First-principles data

Ba<sub>2</sub>CuN<sub>2</sub> (No. 139), (100) slab, 6.0 Å film | r2SCAN+SOC | γ<sub>surf</sub> 0.96 J/m2
SnGeSeTe (R3m) | GLLB-SC | calculated E<sub>g</sub> 0.75 eV
Cs<sub>2</sub>SeF<sub>4</sub>Cl<sub>2</sub> (No. 87), (101) slab, 17.4 Å film | HSE (remark: doubtful: it includes the strain energy of another functional's geometry) | γ<sub>surf</sub> 0.08 J/m2
CaPtAuAl2 (P4/nmm), (100) surface, 6.4 Å film | GGA-PBEsol | γ<sub>surf</sub> 1.15 J/m2
Sc<sub>2</sub>CoAl<sub>3</sub> (No. 194), (10-10) slab, 4.5 Å film | HSE (remark: doubtful: it includes the strain energy of another functional's geometry) | γ<sub>surf</sub> 1.55 J/m2
Mg<sub>2</sub>La<sub>3</sub>Ga<sub>9</sub> (No. 12) | GGA-PBEsol | DOS within ~0.4 eV of E<sub>F</sub> 0.371 states/eV per atom
LiMnIrO6 (P312), (11-20) surface, 7.5 Å film | GGA-PBEsol | work function Φ 6.30 eV
CaMg<sub>5</sub>P<sub>4</sub> (No. 164), (11-20) slab, 8.4 Å film | r²SCAN | conduction band minimum below the vacuum level 2.77 eV
Nb11W5 (Pm-3m), neutral C interstitial, 32-atom cell, W-rich | GGA-PBEsol | defect formation energy -0.32 eV
Sb<sub>4</sub>TeSe<sub>3</sub>Br<sub>4</sub> (No. 156) | LDA | volume 29.0 Å³/atom
B20 NiSi (P213) | LDA | DOS within ~0.2 eV of E<sub>F</sub> 0.336 states/eV per atom
PtPd3Te4Se4 (Cm) | OFR2 (remark: doubtful: it includes the strain energy of another functional's geometry) | energy relative to the composition-weighted average of PtPd<sub>3</sub>Te<sub>8</sub> and PtPd<sub>3</sub>Se<sub>8</sub> in their C2/m forms 0.988 meV/atom
Na<sub>3</sub>TlI<sub>4</sub> (No. 65) | MACE-MPA-0 (machine-learned potential) | bulk modulus B<sub>0</sub> 15 GPa
CuSn<sub>2</sub> (No. 225), (111) slab, 11.1 Å film | r2SCAN+SOC | work function Φ 4.24 eV
Ti4Ru6Bi2SbAs (Cm) | HSE | ΔH<sub>f</sub> -0.59 eV per atom
HfZr<sub>2</sub>TiTe<sub>8</sub> (No. 10) | HSE06+D3(BJ) | DOS within ~0.4 eV of E<sub>F</sub> 0.214 states/eV per atom
Pt<sub>2</sub>AgTe<sub>3</sub> (No. 164), neutral Te-on-Pt antisite (next to 2 Ag and 4 Te), 36-atom cell | r2SCAN-L | DOS within ~0.4 eV of E<sub>F</sub> 0.270 states/eV per atom
Mg3Y3CuSi2 (P-62m), (10-10) surface, 6.2 Å film | HSE | DOS within ~0.2 eV of E<sub>F</sub> 0.456 states/eV per atom
MgS (No. 59) | r²SCAN | calculated largest spacing between adjacent energy levels near the Fermi level 4.021 eV | calculated energy gap between occupied and unoccupied states 4.021 eV
MnCu<sub>2</sub>Zn<sub>6</sub> (No. 12) | MACE-MPA-0 (machine-learned potential) (remark: not the ground state) | volume 13.8 Å³/atom
HgSe (No. 31), (100) slab, 9.8 Å film | HSE | calculated lowest direct band-gap energy E<sub>dir</sub> 0.791 eV; vs experiment: bulk HgSe (F-43m): band gap = 0.0 eV (zero-gap material)
K2Ni3S4 (Fddd), (010) surface, 5.0 Å film | HSE | ionization potential (IP) 4.20 eV
Ga<sub>7</sub>As<sub>2</sub>Sb<sub>5</sub> (No. 119), neutral missing Sb atom (site 2 of 3), 28-atom cell, from the pure elements | HSE (remark: doubtful: it includes the strain energy of another functional's geometry) | defect formation energy 3.29 eV
Ag2Te2Se (P-1) | GGA-PBEsol | cell length a 4.108 angstrom | cell length b 4.136 angstrom | lattice constant c 8.872 angstrom